Fe3La2Ru3Si4 in P2/m (-1.5% [010] uniaxial strain) was studied in GGA-PBEsol, where its total magnetic moment per atom equals 0.31 μ_B/atom.
Within GGA-PBE, ordered AgAl0.5In0.5Te2 in I-4 (biaxially strained by +1.6% in the (001) plane) is found to have an elastic strain energy of 1.974 meV per atom and an average in-plane stress (σ_xx + σ_yy)/2 (tensile > 0) of 0.633 GPa.